Calculated properties

ilmenite-type MgMnO3 | r2SCAN meta-GGA (remark: without scattering by spins) | κph,a (300 K, r2SCAN BTE) 22.27 W/(m·K) | b-axis lattice thermal conductivity at room temperature from the Boltzmann transport equation with r2SCAN 22.27 W/(m·K) | lattice thermal conductivity along [001] at room temperature obtained by solving the BTE with r2SCAN force constants 17.63 W/(m·K) | average lattice thermal conductivity κL at room temperature without isotope scattering (Boltzmann transport equation, r2SCAN) 20.98 W/(m·K) | lattice contribution to the thermal conductivity at room temperature, maximized over direction (Boltzmann equation, r2SCAN functional) 22.27 W/(m·K)
ScInS3 (space group R3c) | r2SCAN meta-GGA | bulk modulus B 85 GPa
Ni3Cd2In (space group P6/mmm) | r2SCAN meta-GGA | bulk modulus B 110 GPa
Li5TaO5 (space group C2/m) | r2SCAN meta-GGA | computed lowest direct bandgap 4.41 eV
Na8BeAl4Si7O24Cl2 (space group P-4) | HSE06 hybrid DFT | computed lowest direct bandgap 5.92 eV
Sc2SiS (space group Cmcm) | Boltzmann equation in r2SCAN | wave-like tunneling fraction of the lattice thermal conductivity at room temperature from the Boltzmann transport equation with r2SCAN 1.39 % | mean fractional phonon linewidth at room temperature from r²SCAN Boltzmann transport calculations 0.61 %
VS2I2 (space group P-1) | r2SCAN+rVV10 | V/N 27.6 Å^3/atom
Zr2RuSi2 (space group C2/m) | r2SCAN meta-GGA | electrical resistivity due to phonon scattering at room temperature along the least resistive direction 46.06 μΩ·cm
AgZn2GaS4 (space group I-42m) | r2SCAN meta-GGA | lattice contribution to the thermal conductivity at room temperature, maximized over direction (Boltzmann equation, r2SCAN functional) 4.96 W/(m·K)
TiV2O4 (space group Fd-3m) | r2SCAN+U with independent particles and r2SCAN+U's gap, where absorption reaches 1 per μm (remark: by direct transitions alone, 0.12 eV above the indirect gap) | photon energy at which the absorption coefficient reaches 1 μm⁻¹ 1.44 eV
Gd3InO6 (space group R-3) | HSE06 hybrid DFT | computed bandgap energy 5.02 eV
Bi2Si3O9 (space group P63/m) | r2SCANh | V/N 13.7 Å^3/atom
MgNi3B4O10 (space group P1) | r2SCAN+U | heat of formation -2.26 eV per atom
Ta4Ni3 (space group P6/mmm) | r2SCAN meta-GGA | net magnetization 0.00 μB/atom
Zn2Sn2SbAs3 (space group C2), (001) surface | r2SCAN+rVV10 | E_surf 0.72 J m-2
YCu3Cr4O12 (space group Im-3) | r2SCAN+U | phonon mean free path at 50% cumulative lattice thermal conductivity at room temperature (BTE, r2SCAN+U) 45.0 nm | four-phonon contribution to the total scattering rate of heat-carrying phonons at room temperature (BTE, r2SCAN+U) 6.8 %